{"formula": "In6Ga6As11P", "sg": "Amm2", "xc": "GGA-PBEsol", "Γ-point frequency of the computational cell's topmost phonon branch [cm⁻¹]": 342.9, "excess enthalpy over a mechanical mixture of Cmmm InGaP2 and Cmmm InGaAs2 [meV atom⁻¹]": 1.467}
{"formula": "AsCaMg2P", "sg": "No. 65", "xc": "MACE-MPA-0 (machine-learned potential)", "Γ-point frequency of the computational cell's topmost phonon branch [cm⁻¹]": 344.0}